DFT results

MnP-type NiGe(0 0 1), 11.5 Å thin film by DFT (r2SCAN) => density of states within about 0.2 eV of the Fermi level 0.428 states/eV per atom
tetragonal V8Cr(1 0 1) in I4/mmm, 8.4 Å thin film by DFT (r2SCAN) => density of states within about 0.2 eV of the Fermi level 1.386 states/eV per atom
tetragonal CaPt2AlSi in P4/nmm by HSE12 => density of states within about 0.2 eV of the Fermi level 0.436 states/eV per atom
Pt5In, (010) slab, approx. thickness 12 Å, Cu instead of the outermost Pt by hybrid DFT (HSE06) => density of states within about 0.2 eV of the Fermi level 0.339 states/eV per atom
tetragonal Mg5Zn4 in I4/mmm by hybrid DFT (HSE06) => density of states within about 0.2 eV of the Fermi level 0.317 states/eV per atom
LaPd4Sn6 in I-42m, (001) surface, 10.0 Å film by DFT (PBEsol) => density of states within about 0.2 eV of the Fermi level 0.404 states/eV per atom
orthorhombic AgIn5 in Cmmm by r2SCAN-L => density of states within about 0.2 eV of the Fermi level 0.428 states/eV per atom
hexagonal Hf5In(10-10) in P-62m, 4.7 Å thin film by DFT-LDA => density of states within about 0.2 eV of the Fermi level 1.773 states/eV per atom
Fe5Ir in P4/mmm, (101) surface, 10.7 Å film by DFT (PBEsol) => density of states within about 0.2 eV of the Fermi level 1.112 states/eV per atom, spin polarisation near the Fermi level 3.40 %, largest spin moment on one atom 2.923 μB
hexagonal Zr3RhPd2Al3(10-10) in P-62m, 6.2 Å thin film by DFT (r2SCAN) (remark: doubtful) => density of states within about 0.2 eV of the Fermi level 0.956 states/eV per atom
tetragonal Mg4GaSn5(1 1 0) in P4/mmm, 4.7 Å thin film by DFT-LDA => density of states within about 0.2 eV of the Fermi level 0.471 states/eV per atom
MgZrCo2 in Fm-3m, (110) surface, 4.3 Å film by DFT (PBEsol) => density of states within about 0.2 eV of the Fermi level 0.956 states/eV per atom
tetragonal Sc3RhAu2(1 1 0) in P4/mmm, 9.3 Å thin film by vdW-DF3-opt2 (remark: doubtful) => density of states within about 0.2 eV of the Fermi level 0.708 states/eV per atom
tetragonal RhPd3(1 0 0) in I4/mmm, 3.9 Å thin film by DFT (r2SCAN) => density of states within about 0.2 eV of the Fermi level 1.315 states/eV per atom, spin polarisation near the Fermi level -43.95 %, largest spin moment on one atom 1.412 μB
SrMgGa4, (10-10) slab, about 12 Å thick, orientation given in the ordered crystal's axes, with lead in place of the outermost gallium by MS-PBEl (remark: doubtful) => density of states within about 0.2 eV of the Fermi level 0.407 states/eV per atom
NbPtSi in Pnma, (001) surface, 3.7 Å film by DFT (PBEsol) => density of states within about 0.2 eV of the Fermi level 0.803 states/eV per atom
tetragonal HfZr3CN3(1 1 0) in P4mm, 4.6 Å thin film by r2SCAN+SOC => density of states within about 0.2 eV of the Fermi level 0.413 states/eV per atom
BaSr8Ca4, (100) slab, about 7 Å thick, orientation given in the ordered crystal's axes, with europium in place of the outermost calcium by DFT (r2SCAN) => density of states within about 0.2 eV of the Fermi level 0.869 states/eV per atom, spin polarisation near the Fermi level 6.14 %, largest spin moment on one atom 6.757 μB
tetragonal Zr4NbPd3(1 1 0) in P4/mmm, 7.2 Å thin film by DFT (PBEsol) => density of states within about 0.2 eV of the Fermi level 1.335 states/eV per atom
rhombohedral Ge2Te3(11-20) in R-3m, 10.1 Å thin film by mBEEF => density of states within about 0.2 eV of the Fermi level 0.392 states/eV per atom
TaPt in Pmma, (100) surface, 11.5 Å film by DFT (PBEsol) => density of states within about 0.2 eV of the Fermi level 0.929 states/eV per atom
orthorhombic Zr3GaN in Cmcm by hybrid DFT (HSE06) => density of states within about 0.2 eV of the Fermi level 0.415 states/eV per atom
hexagonal Ta3S4(0001) in P63/m, 5.0 Å thin film by DFT (PBEsol) => density of states within about 0.2 eV of the Fermi level 0.402 states/eV per atom
rhombohedral AuCu2Sn4 in R-3m by HSEsol => density of states within about 0.2 eV of the Fermi level 0.338 states/eV per atom